With PBEsol + transition-state theory with r2SCAN vibrations, we obtain for a native aluminum interstitial in Al3Ta [I4/mmm] (TiAl3 prototype, Pearson symbol tI8) (remark: the same calculation in r2SCAN missed its lab check on diffusion in compounds) a lg D of the migrating defect in the [001] direction (c axis), D in cm² s⁻¹, 300 °C of -15.7.